Simulation summary

[PBE0-D3(BJ)/SMD//B3LYP-D4] H3PO4-induced splitting of SiF3-OSiH3 (SiO2 model cluster) at its Si–O bond under aqueous conditions, 3 further explicit waters, etchant at 1 mol/L, associative path (remark: this method missed its lab check): Gibbs energy of the product complex relative to the separated reactants (25 °C) = 23.5 kJ/mol